Computed values

We ran r2SCAN+rVV10 on Y5Te6 (C2/m) and found that its elastic shear modulus is 32.3 GPa, its E-modulus is 80.3 GPa, its ν is 0.24, its volumetric mass density is 5.90 g/cm3, its bulk modulus is 52.5 GPa and its universal anisotropy index (5G_V/G_R + K_V/K_R − 6) is 1.5. We ran r²SCAN on Zr2IrPd (P21/m) and found that its stiffness matrix element C44 is 75.5 GPa, its stiffness matrix element C55 is 27.6 GPa, its stiffness matrix element C66 is 58.6 GPa, its stiffness matrix element C15 is 24.7 GPa, its stiffness matrix element C25 is 5.9 GPa and its stiffness matrix element C35 is -4.4 GPa.